rev-vdW-DF2 gives a bilayer of ZrSSe (Se-Zr-S from the bottom) on HfSe2 in AbC AbC stacking (sites lettered from the bottom, anions in capitals, strained to a common lattice) (remark: not checked against measurements; sensitive to the choice of valence shells) a d_int (distance between the layers' facing atomic planes) of 2.990 angstrom.
r²SCAN+rVV10 predicts that the etch step (*Si)2(*SiF)SiF → the surface without it + SiF2(g) (SiF2 leaving, with its neighbour's F; biaxially strained by -2%) on Si(100)-(2×1):F with one F per dimer atom (in-plane cell area of 1.14 nm²) (remark: its k-points omit Γ, so the gap may be too wide) has an E_HOMO (slab, before reaction, vs. vacuum) of -6.60 eV and a lowest unoccupied level of the slab relative to the vacuum level before reaction of -5.20 eV.
r²SCAN-D4//ωB97X-D3(BJ) predicts that the gas-phase ion-pair formation e⁻ + SiCl(NMe2)3 → SiCl(NMe2)2⁻ + NMe2⁺ (rearranged) + e⁻ (remark: not checked against measurements) has a thermochemical onset at 0 K of 8.35 eV.
harmonic transition-state theory on RPBE//rev-vdW-DF2 gives the reaction Ni(CH2CHCH2)(Cp)* → Ni(CH2CHCH)(Cp)* + H* on Al/Ni-terminated NiAl(110) precovered with 10.7 H per nm² (A = 0.94 nm²) (remark: the barrier may be too high, as the path starts above the reactants' lowest state; may be too fast, as any rise to the separated fragments isn't counted) a log10(reaction probability per collision from the gas) at 300 °C, site blocking by the layer ignored of -23.5.
r2SCAN gives an In atom (bonded to 6 O; 2.70 Å from the defect) at interstitial H (charge +1; as a hydroxyl; nearest metals Ga at 2.3 Å, Zn at 2.5 Å, Ga at 2.7 Å, In at 2.7 Å and Ga at 3.0 Å) in In-Ga-Zn oxide (amorphous, 3:2:1 metal atomic ratio) (remark: not checked against measurements; a learned potential made the glass; without the cell's charged background, about 0.2 eV higher per unit of positive charge; with the core hole its sign may differ) an initial-state ΔBE(In 1s) vs. the In mean in the defect-free film of 0.04 eV and an initial-state In 1s core-level shift (CLS) from the same atom's binding energy in the pristine structure of -0.10 eV.
optB88-vdW//rev-vdW-DF2 gives the reaction Al(iPr-amd)Cl2* → Al(iPr-amd)Cl* + Cl* on Al/Cu-terminated θ-CuAl2(101) (iPr-amd: N,N'-diisopropylacetamidinate) (remark: the same calculation in rev-vdW-DF2 missed its lab check) a reaction barrier measured from the adsorbed reactant of 0.10 eV and an energy of the activated complex relative to the reactant in the gas phase of -1.14 eV.
HSE06 predicts that silicon-site boron adjacent to silicon on the hafnium site in zircon-type hafnium silicate (charge -2, spin 1/2, about Cs symmetry, nucleus: O with 1 Si at 1.63 Å and 2 Hf at 2.08 to 2.34 Å, 4.71 Å from the atom with the most spin) has a ¹⁷O A-tensor eigenvalue of smallest magnitude of -7.23 MHz, a principal component of A(¹⁷O) with the second-largest magnitude of -7.33 MHz, a principal component of A(¹⁷O) with the largest absolute value of -10.4 MHz and an A_iso^core(¹⁷O) of 0.62 MHz.
PBEsol gives interstitial He at the ⟨100⟩ edge dislocation in Ta (Im-3m) (Burgers vector ⟨100⟩, line along ⟨011⟩, glide plane (011), one defect per 9.3 Å of line) a bulk value of the shortest He bond length of 1.99 angstrom and a Löwdin atomic charge on He (bulk) of 0.26 e.
RPBE on rescaled r²SCAN geometries gives a freestanding 0.45 nm thick membrane with (100) surface orientation, made of cubic Os-Al compound OsAl (Pm-3m) (conduction along [011] at 300 K, 3 layers of atoms, each face ending in aluminum) (remark: not checked against measurements; the relaxation wasn't fully converged) a ballistic conductance per unit width for a Fermi level shift of -0.2 eV of 3.36 G₀/nm, a ballistic conductance per unit width for a Fermi level shift of -0.1 eV of 3.51 G₀/nm, a ballistic conductance per unit width for a Fermi level shift of +0.1 eV of 3.01 G₀/nm and a ballistic conductance per unit width for a Fermi level shift of +0.2 eV of 3.10 G₀/nm.
ωB97M-V//ωB97X-D3(BJ) gives the gas-phase ligand exchange Ta(N(CH3)2)5 + AlH(CH3)2 → TaH(N(CH3)2)4 + Al(N(CH3)2)(CH3)2 (remark: not checked against measurements) a Δ_rH(298 K) of -30.6 kJ mol⁻¹, a Δ_rG(100 °C, 1 bar) of -37.6 kJ mol⁻¹, a Δ_rG(200 °C, 1 bar) of -39.0 kJ mol⁻¹, a Δ_rG(300 °C, 1 bar) of -40.3 kJ mol⁻¹ and a Δ_rG(400 °C, 1 bar) of -41.4 kJ mol⁻¹.
DD-PBE0 on HSE06 geometries gives silicon-site boron adjacent to a sodium interstitial defect in α-quartz silica (P3221) (charge -1, spin 1/2, about C1 symmetry, nucleus: O with 2 Si at 1.61 to 1.71 Å, 1.71 Å from the atom with the most spin) (remark: this charge is never the stable one) an isotropic part of the ¹⁷O hyperfine tensor of -123 MHz, a ¹⁷O dipolar hyperfine coupling T (A∥ = a_iso + 2T) of -23.3 MHz, a quadrupolar coupling constant χ of oxygen-17 of -3.90 MHz and a spin density integrated over the atom's Voronoi cell of 0.150 electrons.
PBEsol on HSE06 geometries predicts that Ti on Al's site in wurtzite AlN (P63mc) (charge 0, spin 1/2, about Cs symmetry, nucleus: Al with 4 N at 1.87 to 1.90 Å, 3.13 Å from the atom with the most spin, mean of 2 alike) (remark: the isotropic part lacks core polarization) has an isotropic component of the aluminum-27 hyperfine interaction of 12.8 MHz and a ²⁷Al dipolar hyperfine coupling b (A_∥ = a_iso + 2b) of 1.05 MHz.
PW6B95-D3(BJ)//ωB97X-D3(BJ) predicts that the reactant complex (RC) for the ligand-exchange reaction W(CH3)3Cl3 + Al(CH3)3 → W(CH3)4Cl2 + Al(CH3)2Cl in the gas phase (S = 0) (remark: not checked against measurements) has an enthalpy minus the summed enthalpies of the isolated reactants, all at 298 K of -41.5 kJ mol⁻¹.
LAK on r²SCAN geometries predicts that an O atom (bonded to 3 In and 1 Ga; 3.22 Å from the defect) at an O vacancy (charge 0; the missing O was bonded to 3 In and 1 Zn; nearest metals In at 1.8 Å, Zn at 2.1 Å, In at 2.3 Å, In at 2.3 Å and Ga at 3.3 Å) in In-Ga-Zn oxide (amorphous, 2:1:1 metal atomic ratio) (remark: such values missed their lab check; a learned potential made the glass) has a nuclear quadrupole coupling constant C_Q of ¹⁷O of -1.58 MHz.
r²SCAN+rVV10//rev-vdW-DF2 predicts that HI* → H* + I* on CH2CHCH2-precovered Mo(110) (2.7 CH2CHCH2/nm²) (A = 1.12 nm²) (remark: the same calculation in rev-vdW-DF2 missed its lab check on clean surfaces' barriers; any barrier to entering the layer is left out) has an energy of the activated complex relative to the reactant in the gas phase of -0.50 eV.
DD-PBE0 on HSE06 geometries predicts that zinc-site gallium adjacent to oxygen-site nitrogen in wurtzite zinc oxide (P63mc) (charge +1, spin 1/2, about Cs symmetry, nucleus: O with 4 Zn at 1.97 to 1.99 Å, 3.13 Å from the atom with the most spin, mean of 2 alike) has an isotropic part of the ¹⁷O hyperfine tensor of -8.70 MHz, a ¹⁷O dipolar hyperfine coupling T (A∥ = a_iso + 2T) of -6.68 MHz, a quadrupolar coupling constant χ of oxygen-17 of -0.50 MHz and a spin density integrated over the atom's Voronoi cell of 0.037 electrons.
rev-vdW-DF2 predicts that the band of the rock of CH3 bonded to Si (the highest in wavenumber of 3 such; 3 modes per cell) at the reacting site after the step SiMe3(NMe2) → SiMe3* + NMe2* on p(2×2) buckled-dimer reconstruction of clean Ge(100) (simulation cell of 1.3 nm²) (remark: not checked against measurements; the product may have lower forms) has an infrared intensity per cell for polarization perpendicular to the surface of 52 km/mol.
ωB97X-D3(BJ) gives the gas-phase reaction Mo(CO)5 + Si(OH)(NH2)3 → MoH(OSi(NH2)3)(CO)5 (second reactant: a molecular model of a silanol on nitride; surface modeled: silicon nitride) (remark: the path may end in a higher isomer of the product) a hydrogen–oxygen distance across the broken bond in the product of 3.65 angstrom, a Mayer bond order between the formerly bonded H and O atoms in the product of 0.00 and a Mo–H Mayer bond order in the product (new bond) of 0.69.
r²SCAN molecular dynamics gives a recoil event initiated on the boron sublattice of cubic BN (boron nitride) (F-43m) (4-fold coordinated by N, 184 atoms in the cell, 0 K, knock-on direction ≈3° from [-1-1-1] and 68° from an outward bond vector, N atom 4.7 Å ahead and 0.2 Å off that line) a max. PKA displacement (E_PKA = 61.6 eV) of 3.94 angstrom.
r²SCAN+rVV10 gives one Ne atom in vitreous GeS2 (at one cell's bottleneck, in a ring of 9 Ge and 8 S atoms, centred 2.4 Å from the nearest atom of the undisturbed glass, closest contact Ne to S 2.84 Å) (remark: not checked against measurements; a learned potential made the glass; a lower site may be missing; the top is approximate, as no saddle converged) a percolation barrier for diffusion through the glass, measured from the deepest site of 0.38 eV.
r2SCAN predicts that manganese diffusion in the Rh lattice (remark: this method missed its lab check) has an E_m of the substitutional Mn–Rh vacancy pair of 1.85 eV.
r2SCAN predicts that In-doped polar orthorhombic HfO2 (Pca2₁) with In on 6.25% of cation sites and charge-compensating vacancies on 1.56% of O sites (lattice-matched to the polar phase's (001) plane under -2% biaxial strain, own minimum-energy orientation, cation disorder from a single Hf30In2O63 SQS) (remark: not checked against measurements) has a shortest lattice parameter of the pseudocubic cell of 4.939 angstrom, an intermediate pseudocubic lattice constant of 5.143 angstrom and a longest pseudocubic lattice constant of 5.270 angstrom.
r2SCAN predicts that an O atom (of a hydroxyl; neighbours Ga at 1.85 Å (which has 4 O), Zn at 2.11 Å (5 O); H at 0.980 Å; 0.98 Å from the defect) at interstitial H (charge -1; as a hydroxyl; nearest metals Ga at 2.3 Å, Zn at 2.5 Å, Zn at 2.8 Å, Ga at 2.9 Å and In at 2.9 Å) in amorphous In-Ga-Zn oxide (In:Ga:Zn = 2:3:1) (remark: not checked against measurements; a learned potential made the glass; it may ionize in a larger cell; metals trap two of the electrons, and in HSE06 such forms are almost never as stable as charge +1; without the cell's charged background, about 0.2 eV higher per unit of positive charge; with the core hole its sign may differ) has an initial-state ΔBE(O 1s) vs. the O mean in the defect-free film of 0.54 eV and an initial-state O 1s core-level shift (CLS) from the same atom's binding energy in the pristine structure of 0.29 eV.
PBEsol on HSE06 geometries gives gallium-site cadmium in beta-gallium oxide (C2/m) (charge 0, spin 1/2, on the Ga site with 6 O at a mean 2.00 Å, about C1 symmetry, nucleus: O with 2 Ga at 1.88 to 2.02 Å and 1 Cd at 2.17 Å, with the most spin) an isotropic part of the ¹⁷O hyperfine tensor of -18.5 MHz, a ¹⁷O dipolar hyperfine coupling T (A∥ = a_iso + 2T) of -50.2 MHz, a quadrupolar coupling constant χ of oxygen-17 of -5.19 MHz and a spin density integrated over the atom's Voronoi cell of 0.326 electrons.